DFT results

In-Ga-Zn oxide (amorphous, 2:1:1 metal atomic ratio), Zn atom (bonded to 4 O at 1.89 to 2.00 Å), defect-free, quenched sample 8 by r2SCAN with semicore states (remark: such values missed their lab check; a learned potential made the glass) => quadrupole coupling C_Q of ⁶⁷Zn -16.3 MHz
amorphous In-Zn oxide (In:Zn = 1:2), Zn atom (bonded to 5 O at 1.99 to 2.43 Å), defect-free, quenched sample 7 by r2SCAN with semicore states (remark: such values missed their lab check; a learned potential made the glass) => quadrupole coupling C_Q of ⁶⁷Zn 19.9 MHz